First-principles data

1. rhombohedral BiSbSnZn [R3m, no. 160]: DFT-PBEsol electronic density of states near the Fermi level (within about 0.2 eV) 0.188 states/eV per atom, Fermi-surface average of v$_F$ 5.764 10⁵ m/s, Voigt–Reuss–Hill shear modulus 15.58 GPa, isotropic Young's modulus in the Voigt–Reuss–Hill (VRH) scheme 41.61 GPa, elastic modulus C$_{11}$ 67.50 GPa, elastic modulus C$_{12}$ 37.96 GPa
2. hexagonal BiC$_2$GeTi$_4$ [P$\bar{6}$m2, no. 187], Ti$_{\mathrm{Bi}}^{×}$ center, 32-atom supercell, elemental reference states: DFT-r2SCAN (remark: doubtful) formation energy -0.54 eV